First-principles data

When a vacant titanium site (Va_Ti) in Y4Ti3GeO14 [R-3m, #166] (in the growth that favours it most) is calculated with r²SCAN with HSE06 band edges, the defect formation energy ΔHD,q (q = +4, EF = EV) is 1.04 eV.

We ran r²SCAN+SOC on CrFe2Pt [I-4m2, #119] and found that its orbital magnetic moment of platinum with spins along the a axis is 0.063 μ_B.

When MgVF4 [Cmmm, #65] is calculated with r²SCAN+SOC, the MAE/V is 0.031 MJ/m³ and the magnetic anisotropy energy (MAE) is 0.013 meV per magnetic atom.

We ran r²SCAN on the Mössbauer signal from 193Ir nuclei in La2IrAgAu [P4/nmm, #129] and found that its Ir Mössbauer ΔEQ is 2.66 mm/s, its electric field gradient Vzz at Ir is 17.3 ×10²¹ V/m² and its η of the EFG at Ir is 0.00.

When the 197Au Mössbauer spectrum of BaAuZn2 [Cmcm] is calculated with r²SCAN, the Au Mössbauer ΔEQ is 3.00 mm/s, the electric field gradient Vzz at Au is 27.7 ×10²¹ V/m² and the η of the EFG at Au is 0.37.

We ran r²SCAN on ScCo4Si2 [P42/mnm, #136] and found that its spin wave stiffness D is 515 meV Å² and its micromagnetic exchange constant is 13 pJ/m.

We ran r²SCAN+rVV10 on the Mössbauer signal from 197Au nuclei in RbK3Au2Bi2 [Pm, #6] and found that its Au Mössbauer ΔEQ is -4.58 mm/s, its electric field gradient Vzz at Au is -43.2 ×10²¹ V/m² and its η of the EFG at Au is 0.01.

When substitutional magnesium on the gallium site (Mg_Ga) in GaAl3N4 [Cm, #8] (in the growth that favours it most) is calculated with r²SCAN with HSE06 band edges (remark: further charges may be stable), the defect formation energy at mid-gap is 0.66 eV.

When Pt5Ge [C2/m, #12] is calculated with r²SCAN, the lowest plasmon frequency is 23.60 eV.

We ran GGA-PBEsol on CaRhO3 [Cmcm, #63] and found that its ρ (I ∥ a) at 300 K is 110 μΩ cm, its electrical resistivity along the b axis at 300 K is 1600 μΩ cm and its ρc(300 K) is 87 μΩ cm.

When Ti2RhPd9 [P4/mmm, #123] is calculated with r²SCAN+SOC, the m_orb(Rh) for M ∥ b is 0.194 μ_B.

We ran r²SCAN on the Mössbauer signal from 197Au nuclei in Ba6Au2As [Pnnm, #58] and found that its Au Mössbauer ΔEQ is 0.77 mm/s, its electric field gradient Vzz at Au is 7.22 ×10²¹ V/m² and its η of the EFG at Au is 0.04.